| Compound | Method | Remark | Result |
|---|---|---|---|
| SiH₂OC(CH₃)(CHC(CH₃)(O))(a) → SiHOC(CH₃)(CHC(CH₃)(O))(a) + H(a) on molybdenum(110) | harmonic transition-state theory on optB88-vdW//rev-vdW-DF2 | the same calculation in rev-vdW-DF2 missed its lab check on barriers | 200 °C forward rate constant, log10(k/s⁻¹) 12.3; 300 °C forward rate constant, log10(k/s⁻¹) 12.5; 400 °C forward rate constant, log10(k/s⁻¹) 12.6; log10 of the reverse rate constant in s⁻¹ at 300 °C, per site at unit coverages 10.1 |
| the reaction CHCHC(O)CHCCHC* + O* → CCHC(O)CHCCHC* + OH* on Ru(0001) | harmonic transition-state theory on r2SCAN+rVV10//rev-vdW-DF2 | the same calculation in rev-vdW-DF2 missed its lab check on barriers | lg(k_f/s⁻¹) at 200 °C, site-normalised, unit coverages -2.1; lg(k_f/s⁻¹) at 300 °C, site-normalised, unit coverages 0.6; lg(k_f/s⁻¹) at 400 °C, site-normalised, unit coverages 2.5; log10 of the reverse rate constant in s⁻¹ at 300 °C, per site at unit coverages 3.8 |
| the reaction SiHCl* → SiCl* + H* on Ir(111) | harmonic transition-state theory on r2SCAN+rVV10//rev-vdW-DF2 | the same calculation in rev-vdW-DF2 missed its lab check on barriers; the saddle is mainly another motion than the bond's breaking | 200 °C forward rate constant, log10(k/s⁻¹) 10.4; 300 °C forward rate constant, log10(k/s⁻¹) 10.8; 400 °C forward rate constant, log10(k/s⁻¹) 11.1; log10 of the reverse rate constant in s⁻¹ at 300 °C, per site at unit coverages 3.1 |
| the reaction CH2CHCHCH2* → CH2CHCHCH* + H* on Rh(111) | harmonic transition-state theory on RPBE//rev-vdW-DF2 | - | 200 °C forward rate constant, log10(k/s⁻¹) 7.2; 300 °C forward rate constant, log10(k/s⁻¹) 8.1; 400 °C forward rate constant, log10(k/s⁻¹) 8.8; log10 of the reverse rate constant in s⁻¹ at 300 °C, per site at unit coverages 7.7; reactive sticking coefficient at 300 °C (log10) -1.6 |